Calculated properties

PBEsol gives a neutral Sc vacancy defect (site 2 of 2) in Al2 N3 Sc1 [No. 156] (48-atom host supercell) a maximum atom-resolved spin moment of 0.523 μB.